crystal, symmetry, method, energy above hull [meV/atom], cohesive energy [eV/atom], density [g/cm³], formation energy with spin-orbit coupling [eV/atom]
C₂₂H₂₀F₁₂HgN₄P₂, P1̄, r²SCAN+rVV10, 183, 4.85, 2.35, -0.691